crystal; symmetry; method; remark; mean Co-site bond distance (CN = 4) [angstrom]
KCoSe2; C2/c; PBEsol; not the ground state; 2.261